We ran PBE+D3(BJ) on a neutral W monovacancy (next to 6 S) in tungsten sulfoselenide (WSeS) (P$\bar{6}$m2) (24-atom cell) and found that its average outward breathing displacement of the defect's nearest neighbours is 0.023 Å and its maximum host-atom displacement is 0.081 Å. We ran PBE+D3 on a sheet of Bi$_2$OS$_2$ (P4/nmm) (1 layer) and found that its valence band maximum below the vacuum level is 5.2 eV. We ran PBE+D3(BJ) on a sheet of HfSnS$_2$Se$_2$ (P2/m) (2 layers) and found that its WF is 5.9 eV. When an O dopant on a N site in TiMoN$_2$ (P$\bar{3}$m1) (1 in 18) is calculated with DFT-PBEsol, the substitution energy is -1.7 eV. We ran PBEsol+D3(BJ) on the (110) ordered Cs$_{0.5}$K$_{0.5}$ surface (P4/mmm) (12.2 Å film) and found that its WF is 2.3 eV. We ran PBE+D3(BJ) on WMo$_2$S$_6$ (Cm) and found that its E$_f$ is -1.0 eV/atom. When NiAgIn4 (I422) is calculated with SevenNet-0 (machine-learned potential) (remark: without LO-TO splitting), the highest Γ-point phonon frequency is 146 1/cm. When barium disulfide (BaS$_2$) (Cmmm) is calculated with HSE06@PBE, the computed smallest direct gap is 2.608 eV. When a sheet of ordered InBr$_{0.5}$I$_{0.5}$ (Amm2) (2 layers) is calculated with HSE06@PBE, the computed smallest direct gap is 2.084 eV. When an Al dopant on a Si site in NbSiC$_2$ (P6$_3$mc) (1 in 8) is calculated with DFT-PBEsol, the unit-cell parameter a is 3.229 Å, the lattice parameter c is 10.86 Å, the ⟨d⟩ from the doped site to its 4 NNs is 2.028 Å and the volume change per atom is 0.833 %. We ran DFT-PBEsol on the (100) HfTiN surface (Pmn2$_1$) (4.7 Å film) and found that its average nearest-neighbor distance ⟨d$_{NN}$⟩ is 2.010 Å, its distance between the top and bottom atomic planes of the slab is 3.057 Å and its minimum interatomic distance is 1.924 Å. We ran DFT-PBEsol on CdMg3S2Se2 (Cmm2) and found that its arithmetic mean of the Voigt and Reuss shear moduli is 16.38 GPa, its Young's modulus E in the Hill approximation is 44.60 GPa, its maximum zone-centre vibrational frequency of the computational cell is 328.2 1/cm, its Poisson's ratio (Hill) is 0.362, its polycrystalline longitudinal elastic wave velocity v$_l$ is 4.705 km s⁻¹ and its S-wave velocity of the polycrystalline material is 2.191 km s⁻¹. We ran DFT (LDA) on a sheet of TiSnS$_4$ (C2/m) (3 layers) (remark: doubtful) and found that its density of electronic states g(E) within roughly 0.2 eV on either side of the Fermi level is 0.199 states/eV per atom. We ran SevenNet-0 (machine-learned potential) on Ge substituting for Ga in InGaSeTe (P-6m2) (under -0.5% of biaxial strain in the (0001) plane (on the ordered crystal's own axes), 1 in 8) (remark: doubtful: it includes the strain energy of another functional's geometry) and found that its substitution energy is 0.6 eV. We ran rev-vdW-DF2 on a sheet of Hf3TiS8 (P2/m) (1 layer) and found that its cleaving energy is 0.3 J/m2. When SnGeSiN$_4$ (Pm) is calculated with DFT-PBEsol, the unit-cell parameter a is 8.109 Å, the b-axis lattice constant is 3.117 Å and the lattice parameter c is 8.139 Å. When selenium trioxide (SeO$_3$) (C2/m) is calculated with PBE+D3(BJ), the average nearest-neighbor distance around Se (CN = 6) is 1.841 Å. We ran DFT-PBE on ordered Cd$_{0.5}$Hg$_{0.5}$S$_{0.5}$Te$_{0.5}$ (R3m) and found that its volume is 31 Å^3/atom. We ran hybrid DFT (HSE06) on CsHClF (Ima2) and found that its computed smallest direct gap is 6.633 eV. We ran WC on an Ag dopant on a Pd site in C15 SrPd$_2$ (1 in 16) and found that its substitution energy is 0.6 eV. We ran TPSS on neutral antisite Bi on the Se sublattice in a sheet of Bi$_2$Te$_2$Se (35-atom cell) and found that its WF is 5.1 eV. We ran DFT-PBE on Zr2Sc2InGa (P-6m2) and found that its volume is 22 Å^3/atom. When ordered Al$_{0.5}$In$_{0.5}$B$_2$N$_3$ (Cm) is calculated with DFT (r2SCAN), the density of electronic states g(E) within roughly 0.4 eV on either side of the Fermi level is 0.117 states/eV per atom. When the (110) surface of BaPbSO6 (F-43m) (5.9 Å film) is calculated with DFT-PBEsol (remark: doubtful: the cells may differ in a second way, such as a distortion that only some of them made, so their differences needn't come from the stated change), the WF is 3.7 eV. We ran DFT-PBE on the (010) VWSi$_4$ surface (Cmmm) (11.7 Å film) and found that its WF is 4.4 eV. When 3C-SiC (F-43m) is calculated with PBE0@PBE, the computed bandgap is 2.9 eV. Measurements on SiC (F-43m) find a band gap of 2.3 eV (3C, indirect). We ran EAM (force field) on the (100) surface of Fe3Co (Pmma) (7.9 Å film) and found that its specific surface energy is 1.6 J/m2. We ran DFT-PBE on CoCu$_3$ (Cmcm) and found that its net spin moment is 0.4 μ_B/atom. We ran r²SCAN+D4 on the (110) surface of cadmium oxide (CdO) (F$\bar{4}$3m) (9.1 Å film) and found that its electron affinity is 5.0 eV. We ran DFT-PBE on an O dopant on a N site in molybdenum mononitride (MoN) (P6$_3$/mmc) (6.25% O) and found that its unit-cell parameter a is 2.862 Å, its lattice parameter c is 11.44 Å, its ⟨d⟩ from the doped site to its 6 NNs is 2.241 Å and its volume change per atom is 0.420 %. We ran vdW-DF on AuCuSnBi (Pmm2) and found that its B$_0$ is 53 GPa. When Al substituting for Si in willemite-II Si3N4 (I-43d) (16.7% Al) is calculated with DFT (LDA) (remark: doubtful), the total magnetization of the cell is 0.155 Bohr magnetons and the highest spin magnetic moment among all atomic sites is 0.024 Bohr magnetons.